Computed values

Formula	Functional	Remark	Migration barrier of the pair of substitutional Bi and a vacancy on Cu sites (along [1-10]) [eV]	Migration barrier of the Bi interstitial or interstitialcy (along [11-4]) [eV]
Bi diffusion along the Σ9 (221)[1-10] symmetric tilt grain boundary in fcc Cu	r2SCAN	this method missed its lab check	1.11	0.71